{"compound": "(110)-oriented Zr3AuC surface", "space_group": "Cmcm", "system": "film 6.5 angstroms in thickness", "method": "r2SCAN", "work function [eV]": 3.1}
{"compound": "LaYAu4", "system": "thin film exposing the (101) face, ~10 Å thick, outermost Au replaced by Pd", "method": "HSEsol+SOC", "work function [eV]": 3.8}
{"compound": "V4GeSiN2", "space_group": "P-6m2", "system": "(11-20) surface, 4.4 Å film", "method": "HSE06", "work function [eV]": 4.1}
{"compound": "In2AsSb", "space_group": "P4/nmm", "system": "(100) surface, 5.7 Å film", "method": "HISS", "work function [eV]": 4.5}
{"compound": "(110)-oriented YScPd2 surface", "space_group": "Fm-3m", "system": "film 4.8 angstroms in thickness", "method": "HSE06", "work function [eV]": 3.0}
{"compound": "(110)-oriented Mg3PtPd2 surface", "space_group": "P4/mmm", "system": "film 12.7 angstroms in thickness", "method": "MS-B86bl", "work function [eV]": 4.0}
{"compound": "(100)-oriented CaNi2In2 surface", "space_group": "I4/mmm", "system": "film 8.6 angstroms in thickness", "method": "v2-sregTM", "work function [eV]": 4.0}
{"compound": "(10-10)-oriented CoPtCu4 surface", "space_group": "P-3m1", "system": "film 9.0 angstroms in thickness", "method": "HSE06", "work function [eV]": 4.6}
{"compound": "Y5SnS4", "space_group": "I4/m", "system": "(001) surface, 11.2 Å film", "method": "r²SCAN+D3(BJ)-ATM", "work function [eV]": 2.9}
{"compound": "(110)-oriented VCo3Ga2 surface", "space_group": "P4/mmm", "system": "film 7.6 angstroms in thickness", "method": "TM", "work function [eV]": 4.7}
{"compound": "ZrSnS2Te2", "space_group": "Pm", "system": "two-dimensional (2D) nanosheet, 2-layer slab", "method": "HSEsol", "remark": "doubtful", "work function [eV]": 5.7}
{"compound": "Ni2GaP", "system": "thin film exposing the (010) face, about 8 Å thick, orientation given in the ordered crystal's axes, with antimony in place of the outermost phosphorus", "method": "HISS+SOC", "work function [eV]": 4.9}
{"compound": "(110)-oriented Pd2ZnIn surface", "space_group": "Fm-3m", "system": "film 6.7 angstroms in thickness", "method": "r²SCAN+D3(BJ)", "work function [eV]": 4.6}
{"compound": "(11-20)-oriented Ti4NiGaN2 surface", "space_group": "P-6m2", "system": "film 4.4 angstroms in thickness", "method": "LDA", "work function [eV]": 3.7}
{"compound": "(11-20)-oriented SrGa5 surface", "space_group": "P6/mmm", "system": "film 11.4 angstroms in thickness", "method": "PBEsol", "work function [eV]": 3.4}
{"compound": "(100)-oriented Y2RuF2 surface", "space_group": "I4/mmm", "system": "film 3.5 angstroms in thickness", "method": "PBEsol", "remark": "doubtful", "work function [eV]": 2.9}
{"compound": "(010)-oriented MoRuAl4 surface", "space_group": "Cmmm", "system": "film 16.9 angstroms in thickness", "method": "WC", "work function [eV]": 3.8}
{"compound": "(110)-oriented Au6InSn3 surface", "space_group": "Cmc21", "system": "film 13.9 angstroms in thickness", "method": "optB88-vdW", "work function [eV]": 4.5}
{"compound": "(110)-oriented Y3Cu4Zn2 surface", "space_group": "C2/m", "system": "film 15.5 angstroms in thickness", "method": "PBEsol", "work function [eV]": 3.6}
{"compound": "BaLaPd2Ga2", "system": "thin film exposing the (11-20) face, ~9 Å thick, outermost Ga replaced by Al", "method": "PBEsol", "work function [eV]": 3.0}
{"compound": "IrB3", "space_group": "P-6m2", "system": "(11-20) surface, 8.7 Å film", "method": "PBEsol", "work function [eV]": 5.5}
{"compound": "(11-20)-oriented LaFe2Si surface", "space_group": "R3m", "system": "film 5.9 angstroms in thickness", "method": "r2SCAN", "remark": "doubtful", "work function [eV]": 3.6}
{"compound": "(100)-oriented YbNi2Si2 surface", "space_group": "I4/mmm", "system": "film 7.8 angstroms in thickness", "method": "r2SCAN", "work function [eV]": 4.2}
{"compound": "CdSn4Te5", "space_group": "I4/mmm", "system": "(110) surface, 9.4 Å film", "method": "BEEF-vdW", "work function [eV]": 4.3}
{"compound": "(100)-oriented ZrTi4Ir surface", "space_group": "C2/m", "system": "film 8.1 angstroms in thickness", "method": "BEEF-vdW", "work function [eV]": 3.7}
{"compound": "Ti4FeNi", "system": "thin film exposing the (110) face, thickness ≈ 8 Å", "method": "PBEsol", "work function [eV]": 4.1}
{"compound": "(100)-oriented IrPt3 surface", "space_group": "P4/nmm", "system": "film 8.2 angstroms in thickness", "method": "r2SCAN", "work function [eV]": 5.3}
{"compound": "(100)-oriented La2Au2Ga surface", "space_group": "P4/mbm", "system": "film 3.9 angstroms in thickness", "method": "PBEsol", "work function [eV]": 3.4}
{"compound": "La5Se4S", "space_group": "I4/mmm", "system": "(100) surface, 6.3 Å film", "method": "HSE06", "work function [eV]": 2.3}
{"compound": "(11-20)-oriented CaPtP surface", "space_group": "P-6m2", "system": "film 4.0 angstroms in thickness", "method": "vdW-DF", "work function [eV]": 3.7}
{"compound": "Zr6FeCo5", "space_group": "Cmmm", "system": "(010) surface, 20.0 Å film", "method": "PBEsol", "work function [eV]": 3.9}
{"compound": "NbSn2S6", "space_group": "C2/m", "system": "two-dimensional (2D) nanosheet, 2-layer slab", "method": "SOGGA", "work function [eV]": 5.6}